SeSiTh (I4/mmm) (+4.5% shear strain between [110] and [001]) was studied in r2SCAN-L, where its calculated bandgap energy equals 0.00 eV. Within hybrid DFT (HSE06), CMo4N2Si (Pmm2) is found to have a calculated bandgap energy of 0.00 eV. Ag2Cu3Ta (P4mm) (at 8 GPa) was studied in hybrid DFT (HSE06), where its calculated bandgap energy equals 0.00 eV. AuCuGaAl (Cmme) was studied in optB88-vdW, where its calculated bandgap energy equals 0.00 eV.